| Compound | Space group | System | Functional | Remark | Result |
|---|---|---|---|---|---|
| freestanding (112)-oriented tetragonal HfO$_{2}$ (P42/nmc) thin film with a thickness of 8 cation layers | - | indexing cell 3.6 Å × 3.6 Å × 5.2 Å, H$_{2}$O uptake of 2 per 36 Å² per side | r2SCAN on r2SCAN+rVV10 geometries | not checked against measurements; it may have no barrier to the lower form; sensitive to the arrangement of H; only metastable | abs. face-to-face vacuum-level offset 0.00 eV |
| an O vacancy holding one H in amorphous InGaZnO4 of low density (5.24 g/cm³) | - | charge 0, with H bonded to Ga at 1.62 Å, Zn at 1.81 Å, and 2.68 Å from the nearest O | r²SCAN | a learned potential made the glass | Bader atomic charge of H -0.43 e |
| the reaction cyclo[C(CF3)CHC(CF3)OSiHO]* → SiHOC(CF3)(CHC(CF3)(O))* on Ir(211) | - | - | harmonic transition-state theory on RPBE//rev-vdW-DF2 | - | log10 of the forward rate constant in s⁻¹ at 200 °C 5.0; log10 of the forward rate constant in s⁻¹ at 300 °C 6.4; log10 of the forward rate constant in s⁻¹ at 400 °C 7.4; log₁₀ of the backward rate constant k$_{b}$ (s⁻¹) at 300 °C 11.3 |
| α-alumina | - | point defect $\mathrm{Ga_{Al}}$, off-centre Ga configuration, q = -2, n$_{def}$ = 1 × 10^20 cm^-3, phonon–electron scattering omitted | HSE06 (partly with r2SCAN force constants) + T-matrix and Boltzmann transport | the same calculation in r2SCAN missed its lab check on dopants that give free carriers; the defect's scattering is probably a little low | mean phonon-defect scattering rate at 2 THz (force-constant perturbation only) 1.4 ns⁻¹; mean phonon-defect scattering rate at 3 THz (force-constant perturbation only) 7.0 ns⁻¹; mean phonon-defect scattering rate at 4 THz (force-constant perturbation only) 27 ns⁻¹; mean phonon-defect scattering rate at 6 THz (force-constant perturbation only) 210 ns⁻¹; mean phonon-defect scattering rate at 8 THz (force-constant perturbation only) 210 ns⁻¹; mean phonon-defect scattering rate at 12 THz (force-constant perturbation only) 250 ns⁻¹ |
| the gas-phase dissociative electron attachment e⁻ + V(OMe)4 → V(OMe)3 + OCH3⁻ | - | - | ωB97M-V//ωB97X-D3(BJ) | not checked against measurements | 0 K thermochemical threshold energy 1.90 eV |
| titanium diboride (TiB$_{2}$) | P6/mmm, #191 | copper diffusing by the vacancy mechanism, replacing titanium, with a titanium-site vacancy as its partner | optB86b-vdW on r2SCAN geometries | not checked against measurements; may not be converged with the cell's size | E$_{b}$(solute–vacancy), with E$_{b}$ > 0 for attraction -0.12 eV |
| gaseous Zn(NCO) | - | name: (isocyanato)zinc | ωB97M-V//ωB97X-D3(BJ) | - | Zn(4s) character of the attached electron's orbital at the anion's equilibrium geometry 77 %; N(2p) character of the attached electron's orbital at the anion's equilibrium geometry 8 %; N(2s) character of the attached electron's orbital at the anion's equilibrium geometry 5 %; fraction of the relaxed anion's excess-electron orbital outside the occupied free-atom shells 7 %; r$_{rms}$ of the extra electron's orbital in the relaxed anion 2.0 Å |
| oxygen vacancy in amorphous In–Zn–O (In:Zn = 2:1) | - | 168-atom model no. 3 | HSE06 | a learned potential made the glass; not checked against measurements; corrected for the glass's own relaxation; a lower path may be missing | minimax barrier for long-range diffusion starting at the lowest-energy site, charge state +2 1.21 eV |
| silicon (Si) | - | point defect $\mathrm{Te_{Si}}$, charge state +1, 1 unpaired electron | r²SCAN | - | Te displacement from the ideal lattice site 0.02 Å |
| an isolated pair of neutral Be and Nb atoms | - | lowest electronic state found, the interaction energy over the bare nuclei's repulsion | scalar-relativistic r2SCAN | not checked against measurements | screening function at an interatomic distance of 0.1 Å 0.474; screening function at an interatomic distance of 0.125 Å 0.408; screening function at an interatomic distance of 0.15 Å 0.354; screening function at an interatomic distance of 0.2 Å 0.275; screening function at an interatomic distance of 0.25 Å 0.223; screening function at an interatomic distance of 0.3 Å 0.184 |
| Si_Ni antisite 3.8 Å below the Si-terminated NiSi$_{2}$(111) surface | - | - | rev-vdW-DF2 | this method missed its lab check on pure metals | substitution energy of Si for Ni relative to solid Si and ferromagnetic bulk Ni 2.96 eV |
| tungsten (W) | Im-3m, #229 | In_W at the 1/2⟨111⟩ screw dislocation, 1/2⟨111⟩ dislocation, line along ⟨111⟩, one defect every 8.2 Å along the dislocation | RPBE on PBEsol geometries | the same calculation in r2SCAN missed its lab check | binding energy to the dislocation (positive = attractive) 0.74 eV |
| Si-C bond-breaking step in wet etching of low-k OSG (modeled by the SiF$_{3}$-CH$_{3}$ cluster) by aqueous F⁻ | - | 1 further explicit water, etchant at 1 mol/L, associative path | LC-ωPBE-D3(BJ)/SMD//B3LYP-D4 | this method missed its lab check; with so few waters the separated reactants lie too high, so the etchant seems too reactive | Gibbs free energy of activation ΔG‡ at 25 °C for the greatest climb from the reactants or any previously reached minimum 129.5 kJ/mol; lg(k/s⁻¹) per bond from Eyring theory at 25 °C and c(etchant) = 1 mol/L -9.9 |
| OSG (SiCOH) with one methyl group per three Si atoms (modeled as Si$_{30}$C$_{10}$O$_{55}$H$_{30}$) | - | one triplet O2 molecule, TS geometry at one supercell's bottleneck, centred 1.83 Å from the nearest atom of the empty host, with a closest O–H contact of 2.46 Å | r2SCAN+rVV10 | the glass is a bond-switching model; the search can miss sites where the gas takes an electron or reacts | ω$_{harm}$ of the guest (highest mode, fixed host) 1640 cm⁻¹; 2nd highest harmonic frequency of the guest (host atoms fixed) 120 cm⁻¹; 3rd highest harmonic vibrational wavenumber of the guest in the rigid glass 110 cm⁻¹; rigid-host harmonic frequency ω of guest mode 4 (in descending order of frequency) 60 cm⁻¹; rigid-host harmonic frequency ω of guest mode 5 (in descending order of frequency) 50 cm⁻¹ |
| wurtzite GaN containing 50 at.% indium relative to total cations | - | cell and ions relaxed to zero stress, one Ga$_{24}$In$_{24}$N$_{48}$ SQS cell, single ferroelectric domain | LDA | the same calculation in r2SCAN+rVV10 missed its lab check | piezo coefficient d33 5.3 pm/V; piezo coefficient d31 -2.7 pm/V; piezo coefficient d15 -5.7 pm/V; d33,f piezo coefficient of a clamped thin film (c-axis direction) 3.52 pm/V |
| InPd$_{3}$ | Pm-3m, #221 | - | PBEsol + Boltzmann transport with electron-phonon scattering | the same calculation in r2SCAN missed its lab check | phonon-limited electrical resistivity at 295 K 10.4 μΩ-cm; electron mean free path λ at 295 K, from the ρλ product and the phonon-limited resistivity 9.15 nm |